Simulation summary

formula  symmetry  system  theory  remark  result
BaCuO4  P-1  -  MS0  -  volume per atom 14.7 Å³ per atom
AuIn5  P4/mmm  -  HSE06 hybrid DFT  without LO-TO splitting  maximum zone-center phonon frequency (no LO-TO splitting) 105 1/cm
BaSrTeBr2  P2/m  -  LDA (VWN)  doubtful: it includes the strain energy of another functional's geometry  Sr2TeBr2–Ba2TeBr2 mixing energy (R-3m endmembers as reference) 3.009 meV per atom
Fe2Al3  P-3m1  in the Fe2Ga3 lattice  HSE06 hybrid DFT  -  theoretical band-gap energy 0.00 eV